Simulation summary

Q: What does r2SCAN+rVV10//rev-vdW-DF2 give for surface-bound CN on the (110) facet of molybdenum (lateral cell area: 1.12 nm²)?
A: The adlayer energy of formation normalized per adsorbate, 0.9 adsorbates per nm², reference gases CH$_4$, NH$_3$ and H$_2$ is 0.56 eV, the adlayer energy of formation normalized per adsorbate, 1.8 adsorbates per nm², reference gases CH$_4$, NH$_3$ and H$_2$ is 0.47 eV, the adlayer energy of formation normalized per adsorbate, 2.7 adsorbates per nm², reference gases CH$_4$, NH$_3$ and H$_2$ is 0.55 eV, the adlayer energy of formation normalized per adsorbate, 3.6 adsorbates per nm², reference gases CH$_4$, NH$_3$ and H$_2$ is 0.57 eV, the adlayer energy of formation normalized per adsorbate, 4.5 adsorbates per nm², reference gases CH$_4$, NH$_3$ and H$_2$ is 0.67 eV and the adlayer energy of formation normalized per adsorbate, 5.3 adsorbates per nm², reference gases CH$_4$, NH$_3$ and H$_2$ is 0.76 eV.

Q: What does r2SCAN+rVV10//rev-vdW-DF2 give for C adatom overlayer on Ru(10-15) (lateral cell area: 1.35 nm²) (remark: lies above a mixture of thinner and denser layers in rev-vdW-DF2)?
A: The ΔE$_f$ per adsorbate at 5.9 nm^-2 vs. CH$_4$(g) and H$_2$(g), mean is 1.40 eV.